Calculated properties

* MgZr5N6 (#12), iron dissolved at low concentration: PBEsol solution energy of Fe on the Zr site 1.44 eV, ΔH_sol(Fe on Zr site) at saturation 1.44 eV, misfit volume of substitutional iron on the zirconium sublattice -3.4 Å^3
* Ti5In2O2 (#74): r²SCAN (remark: the magnetic order is undecided) maximum local magnetic moment 0.44 Bohr magnetons, volume magnetization μ_0M 0.00 T, spin polarization ratio at the Fermi energy (absolute value) 0.00 %, lowest energy among non-FM spin configurations, referenced to FM -3 meV per magnetic atom